formula & space group & functional & result \\
\hline
SrMgCuSi2 & I-4m2 & r2SCAN meta-GGA & Sr 4d partial density of states at the Fermi level per eV per Sr atom 0.19; Cu 3d partial density of states at the Fermi level per eV per Cu atom 0.096; Si 3p partial density of states at the Fermi level per eV per Si atom 0.34 \\
orthorhombic K2Fe2O(AsO4)2 & Pnma, no. 62 & r2SCAN+U & enthalpy of formation -1.77 eV per atom \\
rhombohedral Sc2SnS & R3m, no. 160 & r2SCAN meta-GGA & tin electric field gradient (V_zz) -30.0 ×10²¹ V/m²; (V_xx − V_yy)/V_zz at the Sn site 0.00; sulfur electric field gradient (V_zz) 0.39 ×10²¹ V/m²; (V_xx − V_yy)/V_zz at the S site 0.00; magnitude of the S quadrupole coupling constant 0.659 MHz; position of the highest-frequency peak in the sulfur NQR spectrum 0.330 MHz \\
tetragonal NdIrSi3 & I4mm, no. 107 & r2SCAN meta-GGA & minimum Ir–Si interatomic distance 2.36 angstrom; minimum Nd–Si interatomic distance 3.12 angstrom \\
triclinic GaPSeS3 & P1, no. 1 & r2SCAN shifted to the HSE06 gap & static index of refraction (electronic only) 2.37; electronic dielectric constant 5.62; index of refraction n for 589 nm light 2.49; long-wavelength birefringence 0.092; birefringence Δn at 589 nm 0.099; constringence 16 \\
orthorhombic CaGa2O4 & Pna2_1, no. 33 & r2SCAN meta-GGA & effective mass of holes in the b direction 9.2 m₀; hole eff. mass (c direction) 17 m₀; a-axis hole effective mass 19 m₀ \\
orthorhombic Nd2US5 & Pnma, no. 62 & r2SCAN meta-GGA & electron effective mass m_e* along the a direction 0.76 m₀; effective electron mass in the b direction 0.76 m₀; effective mass of electrons along the crystallographic c axis 1.0 m₀ \\
monoclinic Ge7F16 & Cc, no. 9 & r2SCAN+rVV10 & Bader partial charge averaged over Ge sites 1.74 e; Bader partial charge averaged over F sites -0.76 e \\